Computed values

Q: What does PBEsol give for NiCoFe2Be2Si2 [P-4m2, #115] (2/2 SL)?
A: The V/N is 9.5 Å3/atom.

Q: What does LDA give for a free-standing 2D crystal of NbS2 (double layer, interlayer rotation 180°, S–S eclipsed across the interface)?
A: The work function is 6.21 eV.